Simulation summary

## orthorhombic ordered CdSe0.5S0.5 [Pmn21], biaxially strained by +0.5% in the (001) plane
Stillinger-Weber (force field) results
average volume per atom: 26 A^3/atom

## monoclinic ordered Ge0.5Sn2.5N4 [Pm]
PET-OMat-S+D3(BJ) (machine-learned potential) results
average volume per atom: 16 A^3/atom